{"formula": "Ru(0001) with one fcc-bound H atom per top-layer Ru atom", "case": "surface Ru atom (bonded to 4 H and 9 Ru; 0.1 Å above the adsorbate-free surface's top heavy atom) beside intact adsorbed O3, surface concentration Γ = 0.99 nm⁻²", "xc": "r2SCAN+rVV10", "remark": "at best metastable, as a reacted form is lower; a bond of the surface opens", "shortest bond length Ru-H [Å]": 1.59, "longest bond length Ru-H [Å]": 1.80, "shortest bond length Ru-Ru [Å]": 2.68, "longest bond length Ru-Ru [Å]": 2.75}